DFT results

At the r2SCAN level, Pd5Ge in C2/m (remark: without LO-TO splitting) shows a highest Γ-point phonon frequency of 239 1/cm.

According to r2SCAN, ordered Mo1.5W0.5O3 in R3 has an atomic volume of 10.5 Å³/atom.

At the PBEsol level, Cd2HgSe3 in Cc (-1.5% biaxial strain in the (001) plane) (remark: without LO-TO splitting) shows a highest Γ-point phonon frequency of 194 1/cm.

According to PBEsol, ordered Sn0.25Si0.25Ge0.5 in P3m1 has an atomic volume of 24.8 Å³/atom.